r2SCAN+rVV10 gives Rb1 Sb1 Sr1 in Pnma a Rb 4p orbital occupancy per atom of 6.0, an occupied Rb 4p band center relative to the valence band maximum of -11.59 eV, a Sb 5s orbital occupancy per atom of 1.8, an occupied Sb 5s band center relative to the valence band maximum of -7.36 eV, a Sb 5p orbital occupancy per atom of 4.9 and an occupied Sb 5p band center relative to the valence band maximum of -0.47 eV.

r2SCAN meta-GGA gives Ir3 Y1 in R$\bar{3}$m an Y 4d orbital occupancy per atom of 2.1, a normalized first moment of the occupied Y 4d projected density of states about E$_F$ of -2.84 eV, an Ir 5d orbital occupancy per atom of 7.9 and a normalized first moment of the occupied Ir 5d projected density of states about E$_F$ of -3.16 eV.